Calculated properties

DFT-PBEsol gives diffusion of the Si self-interstitial along the Σ3 (112)[1-10] symmetric tilt grain boundary in fluorite CoSi2 (remark: not checked against measurements; the defect's lowest form includes an antisite, and might come apart) a segregation energy relative to the same defect in bulk CoSi₂ (negative = favourable) of -0.32 eV.
RPBE gives diffusion of the Co self-interstitial along the coincidence interface of Si-terminated CoSi2(111) with Ru(0001) (matched at 7:13 surface cells, rotated by 5.2°, Ru strained by 2% and 2%) (remark: the same calculation in r2SCAN missed its lab check; an idealized interface) a segregation energy relative to the same defect in bulk CoSi₂ (negative = favourable) of -0.39 eV.